Calculated properties

compound, space group, case, functional, remark, result, experimental value
YI3, -, 2D sheet, DFT-PBEsol, doubtful, m_h* (harmonic average over directions) 0.592 m0, -
NaSbTe2, R-3m, under uniaxial strain of +2.4% in the [0001] direction, DFT-PBEsol, -, lowest zone-centre optic mode frequency (negative when imaginary) 84.19 cm^-1, -
rutile FeF2, -, -, r2SCAN0, -, calculated direct band gap 4.867 eV; maximum local spin moment 3.760 μ_B, "ordered moment 4 μB (for Fe, 23 K)"
Ga2InC2, I4/mmm, -, MACE-MPA-0 (machine-learned potential), -, lowest zone-centre optic mode frequency (negative when imaginary) 59.51 cm^-1, -